α-cristobalite SiO2(101) with 4.9 single silanols per nm², band of the antisymmetric Al-C stretch of CH3 bonded to two Al (mixed with the symmetric Al-C stretch of CH3 bonded to Al; one mode per cell) at the reacting site after the step O-SiMe3* + Al2Me6 → O-Al2Me5* + SiMe4 (earlier: SiMe3(NMe2) binds at O-H and loses NMe2 as HNMe2), 1.6 nm² cell; rev-vdW-DF2 (remark: such values missed their lab check in r2SCAN+rVV10; the product may have lower forms); ω_harm: 506 cm⁻¹